crystal	symmetry	system	theory	remark	result	measured
MoSnSe4	Imma	-	MS2	doubtful: it includes the strain energy of another functional's geometry	formation enthalpy -0.3 eV per atom	-
TlInAsBr	Fmmm	+2% biaxial strain parallel to (100)	PET-OMat-S (machine-learned potential)	-	total energy per atom referenced to zero strain 2.706 meV per atom; mean in-plane normal stress in the tension-positive convention 0.646 GPa	-
TaNb2AsO10	Pm	-	r2SCAN	-	mean distance d_avg of the 5 nearest atoms from the As site 1.843 Å	-
β-silicon nitride	P6_3/m	initial space group P63/m	PBE	-	calculated VBM–CBM gap 4.2 eV	Si3N4 (amorphous): band gap = 5.0 eV (approximate value)
HgSiNBi	P3m1	-	MACE-MPA-0 (machine-learned potential)	-	wavenumber of the lowest-lying optical phonon at the Brillouin zone centre (negative if imaginary) 26.10 1/cm	-
Ni3Ru	R-3m	-	PET-OMat-S (machine-learned potential)	-	volume per atom 12 Å^3/atom	-
CrMnBi2	P-3m1	-	PET-OMat-S (machine-learned potential)	-	C44 45.70 GPa; Hill-averaged Poisson ratio 0.288; polycrystalline longitudinal sound velocity 3.152 km/s; polycrystalline transverse sound velocity 1.720 km/s; Debye temperature from elastic constants 199.9 K	-
SnGe5N8	R-3m	-	r²SCAN+rVV10	doubtful	hole effective mass (harmonic mean over directions) 0.798 m0	-
YI	P-3m1	-	rVV10	-	wavenumber of the lowest-lying optical phonon at the Brillouin zone centre (negative if imaginary) 31.40 1/cm	-
Mg2LaTaO6	C2/m	-	MACE-MPA-0 (machine-learned potential)	-	volume per atom 14 Å^3/atom	-
GaSc5N6	P-6m2	-	PET-OMat-S (machine-learned potential)	-	volume per atom 13 Å^3/atom	-
ZrSn3C4	P-43m	+1.5% [001] uniaxial strain	RPBE	-	electron band mass 0.39 m0	-
cubic potassium niobium oxide	-	+2% (001) biaxial strain, out-of-plane dimension fixed	PBEsol	-	total energy per atom referenced to zero strain 14.05 meV per atom; mean in-plane normal stress in the tension-positive convention 8.780 GPa	-
CdZnTe2	R-3m	-	r2SCAN	-	volume per atom 26 Å^3/atom	-
MgCdPb2O6	R3	-	PET-MAD-S 1.6 (machine-learned potential)	-	C44 47.97 GPa	-
TiNbGe2Si2	C2	-	r2SCAN	-	volumetric mass density 6.261 g cm⁻³; average nearest-neighbor distance 2.580 Å; unit cell dimension a 4.905 Å; b-axis length 8.500 Å; unit-cell parameter c 4.990 Å; angle β between the conventional lattice vectors a and c 119.2 °	-